Calculated properties

Crystal  Symmetry  Method  Result
monoclinic Li<sub>3</sub>PdIn<sub>2</sub>O<sub>6</sub>  #12  r²SCAN  effective electron mass at 4° to the a direction 1.6 m_e; effective mass of electrons at an angle of 4° to the normal of the ab plane 2.5 m_e; m<sub>e</sub>*[010] 3.1 m_e
triclinic FeAsO<sub>4</sub>  #2  r2SCAN+U  calculated slope of the minimum direct gap vs. ln(V/V<sub>0</sub>) 0.21 eV; volume scaling exponent of the magnetic moment 0.00; bulk modulus under hydrostatic loading 23.0 GPa